## HgPbO3 [R32]
LAK results
computed bandgap energy: 0.0 eV

## Mo3Nb [R-3m]
MACE-MPA-0 (machine-learned potential) results
remark: without LO-TO splitting
ω_max(Γ): 244 cm⁻¹

## SnGe2Si3N8 [Pm], -1.2% biaxial strain in the (001) plane
HSE06@PBE results
computed minimum vertical band gap: 3.988 eV

## SrPbCuO3 [Imm2], at 5 GPa
GGA-PBEsol results
average volume per atom: 14 A^3/atom